Simulation summary

At the r²SCAN level, Y3Zn2Al3 (Cmcm) shows a ΔH_f of -0.51 eV per atom.
According to r²SCAN, ordered Sc₁.₅Ga₀.₅N (P6₃/mmc) has a lowest antisite pair formation energy of 4.27 eV.
At the r²SCAN level, a (10-12)-oriented P1 Sn3 Zr5 surface (P6₃/mcm) shows a surface energy per unit area of 1.64 J/m2.
According to r²SCAN+D4, Zr3Te2 (I4/mmm) has an interlayer sliding barrier of 5.69 meV/Å^2 and a barrier height for layer gliding (at the higher-barrier gap where there are two) of 5.69 meV/Å^2.
According to HSE, Hf2 O6 Ti1 (P4₂/mnm) has a calculated minimum vertical gap between the valence and conduction bands of 4.41 eV, a density of 7.84 g/cm3 and an energy relative to competing phases of 52 meV atom⁻¹.
According to r²SCAN, N40 Pb1 Si29 (Pm) has a ΔH_f of -1.18 eV per atom.
According to r²SCAN+rVV10, a (101)-oriented Al8 In3 Ru1 Sb12 surface (P1) has a surface energy per unit area of 0.69 J/m2.
According to r²SCAN, a neutral vacancy on the copper sublattice in Cu1 S2 Zn1 (I-42d) (copper-rich environment) has an energy of formation of 2.36 eV.